DFT results

r2SCAN predicts that La3Ti2N6 [I4/mmm] has an interband contribution to ε2 at 0.5 eV of 3.8, an interband contribution to ε2 at 0.75 eV of 1.0, an interband contribution to ε2 at 1 eV of 3.7, an interband contribution to ε2 at 1.25 eV of 1.3, an interband contribution to ε2 at 1.5 eV of 1.0 and an interband contribution to ε2 at 2 eV of 5.5.
r2SCAN predicts that La5NiGe3 [P63/mcm] has an interband contribution to ε2 at 0.5 eV of 31, an interband contribution to ε2 at 0.75 eV of 34, an interband contribution to ε2 at 1 eV of 31, an interband contribution to ε2 at 1.25 eV of 22, an interband contribution to ε2 at 1.5 eV of 21 and an interband contribution to ε2 at 2 eV of 18.
r2SCAN gives ScRh₂Ga [#123] an interband contribution to ε2 at 3 eV of 14 and an interband contribution to ε2 at 5 eV of 15.
r2SCAN+rVV10 gives KNiAs [#12] an interband contribution to ε2 at 0.5 eV of 18, an interband contribution to ε2 at 0.75 eV of 46, an interband contribution to ε2 at 1 eV of 20, an interband contribution to ε2 at 1.25 eV of 7.9, an interband contribution to ε2 at 1.5 eV of 5.4 and an interband contribution to ε2 at 2 eV of 2.7.
r2SCAN predicts that YSc [Pmma] has an interband contribution to ε2 at 3 eV of 9.0 and an interband contribution to ε2 at 5 eV of 4.5.
r2SCAN gives Sr₂Zn₆Si₃ [#189] an interband contribution to ε2 at 3 eV of 24 and an interband contribution to ε2 at 5 eV of 7.2.
r2SCAN predicts that Y₃PtAgAuIn₃ [#174] has an interband contribution to ε2 at 3 eV of 17 and an interband contribution to ε2 at 5 eV of 6.1.
r2SCAN gives Ca2Rh5GaSi2 [P4/mbm] an interband contribution to ε2 at 3 eV of 10 and an interband contribution to ε2 at 5 eV of 8.1.